{"formula": "BiSbSe3", "case": "2D sheet, two layers, parallel, Se over a deeper Se", "xc": "HSE06+D3(BJ)", "remark": "doubtful", "IP [eV]": 5.56}
{"formula": "PtSe2 (platinum(IV) selenide)", "case": "2D sheet, two layers, parallel, Se over Se", "xc": "PBE+D3(BJ)", "IP [eV]": 5.29}
{"formula": "BiSbSeTe2", "case": "2D sheet, two layers, turned 180°, Te over Sb", "xc": "r²SCAN+D3(BJ)", "remark": "doubtful", "IP [eV]": 5.09}
{"formula": "GaInSeTe", "case": "2D sheet, two layers, parallel, Se over a hollow", "xc": "PBE+D3(BJ)", "remark": "doubtful", "IP [eV]": 4.78}
{"formula": "CaCl2 (calcium dichloride)", "case": "2D sheet, two layers, parallel, Cl over Ca", "xc": "PBEsol+D3(BJ)", "IP [eV]": 7.98}
{"formula": "WSe2 (tungsten(IV) selenide)", "case": "2D sheet, two layers, turned 180°, Se over Se", "xc": "DFT-LDA", "IP [eV]": 5.37}
{"formula": "WTe2 (tungsten telluride)", "case": "2D sheet, two layers, parallel, Te over Te", "xc": "r2SCAN meta-GGA", "IP [eV]": 4.79}
{"formula": "SnO2", "case": "sheet, two layers, turned 180°, O over O", "xc": "PBE+D3(BJ)", "IP [eV]": 8.25}
{"formula": "Ge2SbScSe5", "case": "2D sheet", "xc": "r²SCAN+rVV10", "remark": "doubtful", "IP [eV]": 4.99}
{"formula": "PbSe", "case": "sheet, two layers, parallel, Pb over Se", "xc": "HSE06 hybrid DFT", "remark": "doubtful", "IP [eV]": 6.72}
{"formula": "MoSe2 (molybdenum(IV) selenide)", "case": "2D sheet, two layers, parallel, Se over Mo", "xc": "DFT (PBEsol)", "remark": "doubtful", "IP [eV]": 5.09}
{"formula": "WSeTe", "case": "2D sheet, two layers, turned 180°, Te over Se", "xc": "r2SCAN meta-GGA", "remark": "doubtful", "IP [eV]": 5.46}
{"formula": "GaInSSe", "case": "2D sheet, two layers, turned 180°, Se over S", "xc": "PBEsol+D3", "remark": "doubtful", "IP [eV]": 5.80}
{"formula": "InSe", "case": "sheet, two layers, parallel, Se over a hollow", "xc": "r2SCAN meta-GGA", "IP [eV]": 5.91}
{"formula": "Si3H", "case": "2D sheet", "xc": "PBE0@PBE", "IP [eV]": 5.30}
{"formula": "MoS2", "case": "sheet", "xc": "optB86b-vdW", "IP [eV]": 6.08}
{"formula": "In2SeS", "case": "sheet, two layers, parallel, Se over S", "xc": "HSE06@PBE", "remark": "doubtful", "IP [eV]": 6.64}
{"formula": "Sb2Se2Te", "case": "sheet, two layers, turned 180°, Se over Te", "xc": "r²SCAN+D3(BJ)", "IP [eV]": 5.36}
{"formula": "CoO2", "case": "sheet", "xc": "LDA+U", "IP [eV]": 8.63}
{"formula": "PbBr2 (lead dibromide)", "case": "2D sheet, two layers, parallel, Br over a deeper Br", "xc": "DFT-LDA", "IP [eV]": 7.10}
{"formula": "GaSe (gallium(II) selenide)", "case": "2D sheet, two layers, turned 180°, Se over Se", "xc": "PBEsol+D3(BJ)", "IP [eV]": 5.54}
{"formula": "PbCl2", "case": "sheet, two layers, parallel, Cl over Cl", "xc": "HSE06@PBE", "IP [eV]": 8.06}
{"formula": "InGaS2", "case": "sheet, two layers, parallel, S over In", "xc": "PBE+D3(BJ)", "remark": "doubtful", "IP [eV]": 6.35}
{"formula": "SnSSe", "case": "2D sheet, two layers, parallel, Se over Se", "xc": "r²SCAN+D3(BJ)", "remark": "doubtful", "IP [eV]": 6.65}